Computed values

When the gas-phase dissociation Hf(NMe2)(OMe) → Hf(NMe2) + OCH3 is calculated with r²SCAN-D4//ωB97X-D3(BJ) (remark: not checked against measurements), the bond dissociation energy at 0 K is 4.85 eV.
We ran B2GP-PLYP-D3(BJ)//ωB97X-D3(BJ) on the gas-phase dissociation Ni(CO)3(NMe3) → Ni(CO)3 + NMe3 (remark: not checked against measurements) and found that its bond dissociation energy at 0 K is 1.26 eV.